DFT results

HSE06 hybrid DFT run on amorphous In3GaZn2O8 capped with amorphous HfO2, Zn atom (bonded to 4 O at 2.04 to 2.13 Å; 1.9 Å from the defect's centre; 1.6 Å into the amorphous In3GaZn2O8 from the interface) at an O vacancy (charge 0; 1.6 Å into the amorphous In3GaZn2O8 from the interface) in a stack (remark: one small model of the interface) finished: net charge on Zn from ground-state IAO population analysis = 1.44 e
HSE06 hybrid DFT run on amorphous InGa3Zn2O8 capped with amorphous Al2O3, Zn atom (bonded to 4 O at 1.92 to 2.06 Å; 1.7 Å into the amorphous InGa3Zn2O8 from the interface) in a stack (remark: one small model of the interface) finished: net charge on Zn from ground-state IAO population analysis = 1.52 e